First-principles data

formula, space group, system, functional, remark, result
Ge2SiC, Cm, -, r2SCAN+rVV10, -, computed band gap Eg 0.0 eV
In3GaS6, R3, uniaxial [11-20] strain of +0.75%, PET-OMAD-S+D3(BJ) (machine-learned potential), -, strain energy per atom 0.317 meV/atom; uniaxial stress σ (positive in tension) 0.663 GPa
rutile NbO2, P42/mnm, at 4 GPa, DFT (PBEsol), -, density of states within about 0.2 eV of the Fermi energy 0.484 states/eV per atom
MgZnGe2O6, R3, -, MACE-MPA-0 (machine-learned potential), -, atomic volume 10 Å^3/atom
Li2BaSrBr6, P4/mmm, -, PBE+D3, -, hole effective mass (harmonic mean over directions) 0.726 m0
Be3Ti, R-3m, -, r2SCAN meta-GGA, -, computed band gap Eg 0.0 eV
TiTa2NbO8, Immm, 4 GPa, r2SCAN meta-GGA, -, computed band gap Eg 0.0 eV
WMo, Cmmm, "(100) biaxial strain, ε∥ = +2%, ε⊥ = 0", DFT (PBE), -, softest optical mode frequency at q = 0 (negative if unstable) 125.5 1/cm
Ta3Hf4ZrSi8, Pmm2, -, DFT (PBE), -, computed band gap Eg 0.0 eV
Ta4WTi2C7, Cm, -0.8% (001) biaxial strain, PET-OMAD-S (machine-learned potential), -, atomic volume 10 Å^3/atom
Mn2Fe5Ni, Amm2, -, DFT (PBE), doubtful: it includes the strain energy of another functional's geometry, formation enthalpy 0.1 eV per atom
3C-Ag, -, -, DFT-LDA, -, density of states within about 0.2 eV of the Fermi energy 0.263 states/eV per atom; average vF 14.18 10⁵ m/s